Simulation summary

CH2C(CH)N on the Si-terminated (10-12) surface of TaSi2 by rev-vdW-DF2 → shortest bond from adsorbate C to surface Si 1.92 Å, shortest bond from adsorbate C to surface Ta 2.33 Å, shortest bond from adsorbate N to surface Si 1.76 Å, shortest bond from adsorbate N to surface Ta 2.25 Å, C-H bond length within the adsorbate 1.10 Å, longest C-C bond length within the adsorbate 1.50 Å
CH2N(CH)CHC adsorbed at the Ni-terminated (100) face of δ-Ni2Si, with axes b < a < c by rev-vdW-DF2 → shortest bond from adsorbate C to surface Si 1.83 Å, shortest bond from adsorbate C to surface Ni 1.89 Å, C-C bond length within the adsorbate 1.40 Å, longest C-H bond length within the adsorbate 1.11 Å, longest C-N bond length within the adsorbate 1.46 Å
CH2 adsorbed on Si-terminated HfSi(210) (axes b < c < a) by rev-vdW-DF2 → shortest bond from adsorbate C to surface Si 1.91 Å, shortest bond from adsorbate C to surface Hf 2.33 Å, longest C-H bond length within the adsorbate 1.12 Å
HCHO adsorbed on Si-terminated t-WSi2(112) by rev-vdW-DF2 → shortest bond from adsorbate C to surface Si 1.94 Å, shortest bond from adsorbate O to surface Si 1.70 Å, C-H bond length within the adsorbate 1.10 Å, C-O bond length within the adsorbate 1.45 Å
acetic acid adsorbed on bare Si(100), with buckled dimers (p(2×2)), 0.85 intact molecules per nm² by r2SCAN+rVV10 → shortest bond from adsorbate C to surface Si 2.03 Å, shortest bond from adsorbate O to surface Si 1.70 Å, largest change in C-O bond length on adsorption 0.239 Å, largest change in C-C bond length on adsorption 0.008 Å, largest change in C-H bond length on adsorption 0.006 Å
cyclo[CCCCHCH] adsorbed on Sc/Si-terminated ScSi(010) (axes c < a < b) by rev-vdW-DF2 → shortest bond from adsorbate C to surface Si 1.90 Å, shortest bond from adsorbate C to surface Sc 2.16 Å, longest C-C bond length within the adsorbate 1.48 Å, C-H bond length within the adsorbate 1.09 Å
COH on Si-terminated hexagonal MoSi2(10-11) by rev-vdW-DF2 → shortest bond from adsorbate C to surface Si 1.91 Å, shortest bond from adsorbate C to surface Mo 2.06 Å, C-O bond length within the adsorbate 1.33 Å, O-H bond length within the adsorbate 0.98 Å
AlMe3 adsorbed on bare 4H-SiC(11-20), 0.93 intact molecules per nm² by r2SCAN+rVV10 → shortest bond from adsorbate C to surface Si 1.91 Å, shortest bond from adsorbate Al to surface C 1.93 Å, largest change in Al-C bond length on adsorption 0.293 Å, largest change in C-H bond length on adsorption 0.017 Å
CH3CH on the Si-terminated (111) surface of NiSi2 by rev-vdW-DF2 → shortest bond from adsorbate C to surface Si 1.83 Å, shortest bond from adsorbate C to surface Ni 2.17 Å, C-H bond length within the adsorbate 1.10 Å, C-C bond length within the adsorbate 1.51 Å
CF/NiSi(010) adsorption system, bare substrate, Pnma axes with b < a and b < c, 0.89 intact molecules per nm² by vdW-DF2 (remark: the thin slab distorts; the surface is metastable, as it has a lower form; a bond of the surface opens) → shortest bond from adsorbate C to surface Si 1.88 Å
CH2CC adsorption on Ru/Si-terminated CsCl-type RuSi(110) by rev-vdW-DF2 → shortest bond from adsorbate C to surface Si 1.84 Å, shortest bond from adsorbate C to surface Ru 2.08 Å, longest C-C bond length within the adsorbate 1.37 Å, C-H bond length within the adsorbate 1.09 Å
SiICH2CHCH2 adsorbed on Si-terminated PtSi(011) (axes b < a < c) by rev-vdW-DF2 → shortest bond from adsorbate C to surface Si 1.93 Å, shortest bond from adsorbate Si to surface Pt 2.46 Å, shortest bond from adsorbate Si to surface Si 2.46 Å, longest C-C bond length within the adsorbate 1.55 Å, C-Si bond length within the adsorbate 1.94 Å, Si-I bond length within the adsorbate 2.51 Å